Calculated properties

compound & symmetry & theory & ε$_∞$ (polaron model input) \\
\hline
Li$_2$CdS$_2$ & #164 & perturbation theory for the dielectric response (r²SCAN) & 5.10 \\
CsCu$_3$S$_2$ & #164 & perturbation theory for the dielectric response (r²SCAN) & 5.00 \\
MgAl$_2$Se$_4$ & #166 & perturbation theory for the dielectric response (r²SCAN) & 5.25 \\
Li$_2$CdI$_4$ & #121 & perturbation theory for the dielectric response (r²SCAN) & 3.57 \\
InBr3 & C2/m & perturbation theory for the dielectric response (r²SCAN) & 3.81 \\
CsYTe$_2$ & #160 & perturbation theory for the dielectric response (r²SCAN) & 5.82 \\
Y2Se2S & Immm & perturbation theory for the dielectric response (r²SCAN) & 6.24 \\
InBr & #63 & perturbation theory for the dielectric response (r²SCAN) & 7.46 \\